Computed values

Crystal & System & Method & Remark & Baseline mean ICOHP per surviving Si–N back bond, prior to modification, surface Si that goes on to bond 1 added Cl [eV] & Mean ICOHP of the intact Si–N back bonds after modification, for surface Si bonded to 1 added Cl [eV] \\
\hline
β-Si$_{3}$N$_{4}$(10-10) with 4.5 NH$_{2}$ per nm² and 4.5 NH per nm², after exchanging 0.8 NH$_{2}$ per nm² for Cl & 1.32 nm² surface cell & r2SCAN+rVV10 & from a provisional projection & -8.15 & -8.34 \\